Computed values

Calculations on NaInO$_2$ (R-3m, #166) with PBE yield a heat of formation of -1.6 eV/atom.

With r²SCAN, we obtain for LuAuAl (Pnma, #62) a heat of formation of -0.8 eV/atom.

With r2SCAN+D4, we obtain for Au4Br3Cl (Cmm2) a heat of formation of -0.2 eV/atom.

Calculations on La$_2$NiMoO$_6$ (P2$_1$/c, #14) with r²SCAN yield a heat of formation of -2.8 eV/atom.